First-principles data

HSE06 gives an oxygen-site vacancy (v_O) in GaVO4 (No. 12) (site 4i at 0.14 0 1.0) a (1+/2+) level relative to the valence band maximum of 2.17 eV and a (1+/2+) level's depth below the conduction band minimum of 1.55 eV. r2SCAN with HSE06 band edges predicts that an yttrium-site vacancy (V_Y) in YAM (Y4Al2O9) (site 4e at 0.34 0.13 0.94) (remark: further charges may be stable) has an emission FWHM at 300 K for electron capture in charge state -2 of 0.70 eV. r2SCAN+rVV10 with HSE06 band edges gives lithium replacing zinc (Li_Zn) in CuZn2AlTe4 (No. 121) a (1-/0) level relative to the valence band maximum of 0.05 eV and a (1-/0) level's depth below the conduction band minimum of 2.20 eV. HSE06 gives the dysprosium self-interstitial (Dy_i) in DyOF (No. 166) (remark: 4f levels left out) a (1-/0) level relative to the valence band maximum of 5.94 eV and a (1-/0) level's depth below the conduction band minimum of 0.72 eV.